First-principles data

| formula | space group | system | functional | ⁶⁹Ga nuclear quadrupole coupling eQV_zz/h [MHz] | site spin magnetisation (Voronoi-cell integration) [electrons] |
|---|---|---|---|---|---|
| β-Ga2O3 | C2/m | Os on Ga's site, charge +2, spin 3/2, on the Ga site with 6 O at a mean 2.00 Å, about Cs symmetry, nucleus: Ga with 6 O at 1.90 to 2.19 Å, 3.17 Å from the atom with the most spin, mean of 2 alike | DD-PBE0 on HSE06 geometries | 13.7 | 0.007 |
| wurtzite gallium(III) nitride | - | Mn_Ga-Al_Ga associate, charge -1, spin 5/2, about C1 symmetry, nucleus: Ga with 4 N at 1.90 to 1.96 Å, 3.18 Å from the atom with the most spin | PBEsol on HSE06 geometries | -12.1 | 0.015 |